compound  case  functional  remark  height of the mobile cation above the layer's middle at s = 0.28 Å [Å]  height of the mobile cation above the layer's middle at s = 0.55 Å [Å]  height of the mobile cation above the layer's middle at s = 0.83 Å [Å]  height of the mobile cation above the layer's middle at s = 1.1 Å [Å]  height of the mobile cation above the layer's middle at s = 1.39 Å [Å]
single CuInP2S6-type layer of CuInP2Se6  at -1% biaxial strain, uniform polarization reversal at fixed lattice, starting with the dipole pointing up, s is the path length over all atoms  r2SCAN+rVV10  not checked against measurements  1.03  0.77  0.51  0.27  0.00